Calculated properties

## m-HfO2, Lu-Zr pair (Lu_Hf–Zr_Hf), charge 0, spin 1/2, about C1 symmetry, nucleus: Hf with 7 O at 2.04 to 2.21 Å, 2.21 Å from the atom with the most spin
HSE06 results
remark: the isotropic part lacks core polarization
isotropic hyperfine coupling constant of ¹⁷⁷Hf: -14.6 MHz
¹⁷⁷Hf anisotropic hyperfine parameter b (A∥ = a + 2b): -0.68 MHz